DFT results

Within r²SCAN, trigonal Rb₃NpTi₂O₈ [#164] is found to have a Np spin moment magnitude (with SOC) of 1.65 Bohr magnetons and a net spin magnetisation including spin-orbit coupling of 1.82 μB per formula unit.
Within r²SCAN, orthorhombic Rb₄Np₃PuO₁₂ [#69] is found to have a Pu spin moment magnitude (with SOC) of 3.28 Bohr magnetons and a net spin magnetisation including spin-orbit coupling of 3.82 μB per formula unit.
Within r2SCAN+U, monoclinic PbGaPuO₅ [#15] is found to have a Pu spin moment magnitude (with SOC) of 2.59 Bohr magnetons and a net spin magnetisation including spin-orbit coupling of 2.84 μB per formula unit.
Within r2SCAN+rVV10, triclinic PtVS₄ [#1] is found to have a V spin moment magnitude (with SOC) of 0.97 Bohr magnetons.
orthorhombic Mg₂Ir₂Zn [#71] was studied in r²SCAN, where its Ir spin moment magnitude (with SOC) equals 0.00 Bohr magnetons.
tetragonal ScHfZrRh [#99] was studied in r²SCAN, where its Sc spin moment magnitude (with SOC) equals 0.21 Bohr magnetons, its Zr spin moment magnitude (with SOC) equals 0.21 Bohr magnetons and its net spin magnetisation including spin-orbit coupling equals 0.71 μB per formula unit.
Within r2SCAN+U+rVV10, Cu3(TeO3)2Cl2 [C2/m] is found to have a Cu spin moment magnitude (with SOC) of 0.69 Bohr magnetons.
Within r²SCAN, MnPd3Au2 [Cmmm] is found to have a Mn spin moment magnitude (with SOC) of 4.18 Bohr magnetons.